DFT results

r2SCAN+rVV10 predicts that a wurtzite-type AlN(0001) capacitor with Ni-terminated NiSi2(001) electrodes at zero bias (8 cation planes thick, fluorite-type NiSi2 strained to fit the film, abrupt single-domain model, at the interface that the polarization points away from) (remark: not checked against measurements; an electrode reconstructed) has a number of contacts per unit area between film N and electrode Si atoms of 5.3 per nm², a d_min(N_film–Si_electrode) of 1.78 Å, a ⟨d⟩ of N(film)–Si(electrode) contacts of 1.79 Å, a number of contacts per unit area between film N and electrode Ni atoms of 6.7 per nm², a d_min(N_film–Ni_electrode) of 1.95 Å and a ⟨d⟩ of N(film)–Ni(electrode) contacts of 1.99 Å.